First-principles data

formula	symmetry	system	functional	remark	¹⁷⁷Hf A-tensor eigenvalue of smallest magnitude [MHz]	principal component of A(¹⁷⁷Hf) with the second-largest magnitude [MHz]	¹⁷⁷Hf principal hyperfine coupling constant (largest in magnitude) [MHz]
baddeleyite-type HfO2	-	Al(Hf)-Nb(Hf) pair, charge +1, spin 1/2, about C1 symmetry, nucleus: Hf with 7 O at 2.03 to 2.32 Å, 2.32 Å from the atom with the most spin	HSE	a lower, rearranged state exists; the isotropic part lacks core polarization	-12.9	-13.4	-15.4
ordered Hf0.5Zr0.5O2	Pc	Sr(Hf)-Ti(Hf) pair, polar orthorhombic phase, Hf and Zr in alternate (001) planes, charge -1, spin 1/2, about C1 symmetry, nucleus: Hf with 7 O at 2.03 to 2.27 Å, 2.08 Å from the atom with the most spin	HSE	this charge is never the stable one; the isotropic part lacks core polarization	-24.0	-25.5	-26.9